r²SCAN gives Hf2Fe5GeB2 in P4/mbm a Hf 5d orbital occupancy per atom of 3.1, an occupied Hf 5d band center relative to the Fermi level of -2.78 eV, a Fe 3d orbital occupancy per atom of 6.9, an occupied Fe 3d band center relative to the Fermi level of -2.11 eV, a Ge 4s orbital occupancy per atom of 1.4 and an occupied Ge 4s band center relative to the Fermi level of -9.57 eV.
r²SCAN predicts that half-Heusler MgPdSb has a Pd 4d orbital occupancy per atom of 9.5, an occupied Pd 4d band center relative to the Fermi level of -3.43 eV, a Sb 5s orbital occupancy per atom of 1.7, an occupied Sb 5s band center relative to the Fermi level of -9.58 eV, a Sb 5p orbital occupancy per atom of 4.0 and an occupied Sb 5p band center relative to the Fermi level of -3.06 eV.
r2SCAN+U predicts that VSb(PO4)2 in P21/m has a V 3d orbital occupancy per atom of 3.1, an occupied V 3d band centre relative to the VBM of -2.14 eV, a Sb 5s orbital occupancy per atom of 1.7, an occupied Sb 5s band centre relative to the VBM of -6.68 eV, a Sb 5p orbital occupancy per atom of 1.3 and an occupied Sb 5p band centre relative to the VBM of -5.50 eV.
r2SCAN+rVV10 predicts that La4N2Te3 in C2/m has a Te 5s orbital occupancy per atom of 1.7, an occupied Te 5s band centre relative to the VBM of -9.94 eV, a Te 5p orbital occupancy per atom of 4.6 and an occupied Te 5p band centre relative to the VBM of -1.57 eV.
r2SCAN+rVV10 predicts that ordered Cs1.5Rb0.5CdCl4 in P-3m1 has a Cs 5p orbital occupancy per atom of 6.0, an occupied Cs 5p band centre relative to the VBM of -6.20 eV, a Rb 4p orbital occupancy per atom of 6.0, an occupied Rb 4p band centre relative to the VBM of -8.33 eV, a Cd 4d orbital occupancy per atom of 10 and an occupied Cd 4d band centre relative to the VBM of -6.20 eV.
r²SCAN gives ordered Hf2In0.5Al0.5C in P-6m2 a Hf 5d orbital occupancy per atom of 2.9, an occupied Hf 5d band center relative to the Fermi level of -2.71 eV, an In 5s orbital occupancy per atom of 1.1, an occupied In 5s band center relative to the Fermi level of -5.46 eV, an In 5p orbital occupancy per atom of 2.3 and an occupied In 5p band center relative to the Fermi level of -2.63 eV.
r²SCAN predicts that PuIn3 in Pm-3m has an In 5p orbital occupancy per atom of 1.7 and an occupied In 5p band center relative to the Fermi level of -2.68 eV.
r²SCAN predicts that Ni9Ga2Te in P4/mmm has a Te 5s orbital occupancy per atom of 1.7, an occupied Te 5s band center relative to the Fermi level of -13.62 eV, a Te 5p orbital occupancy per atom of 4.1 and an occupied Te 5p band center relative to the Fermi level of -6.44 eV.
r²SCAN predicts that ZrMn4Ge6 in Fmm2 has a Zr 4d orbital occupancy per atom of 2.9, an occupied Zr 4d band center relative to the Fermi level of -2.39 eV, a Mn 3d orbital occupancy per atom of 6.0, an occupied Mn 3d band center relative to the Fermi level of -2.28 eV, a Ge 4s orbital occupancy per atom of 1.5 and an occupied Ge 4s band center relative to the Fermi level of -8.87 eV.
r²SCAN predicts that PbSbO(PO4) in P-1 has a Pb 6s orbital occupancy per atom of 1.9, an occupied Pb 6s band centre relative to the VBM of -5.66 eV, a Pb 6p orbital occupancy per atom of 0.8, an occupied Pb 6p band centre relative to the VBM of -4.02 eV, a Sb 5s orbital occupancy per atom of 1.6 and an occupied Sb 5s band centre relative to the VBM of -6.12 eV.
r²SCAN gives V2ZnC in P63/mmc a V 3d orbital occupancy per atom of 4.0, an occupied V 3d band center relative to the Fermi level of -2.35 eV, a Zn 3d orbital occupancy per atom of 9.9, an occupied Zn 3d band center relative to the Fermi level of -6.90 eV, a C 2p orbital occupancy per atom of 3.3 and an occupied C 2p band center relative to the Fermi level of -4.53 eV.
r²SCAN gives Nb2PdSe5 in C2/m a Pd 4d orbital occupancy per atom of 9.0, an occupied Pd 4d band center relative to the Fermi level of -2.90 eV, a Nb 4d orbital occupancy per atom of 4.1, an occupied Nb 4d band center relative to the Fermi level of -2.95 eV, a Se 4p orbital occupancy per atom of 4.3 and an occupied Se 4p band center relative to the Fermi level of -3.25 eV.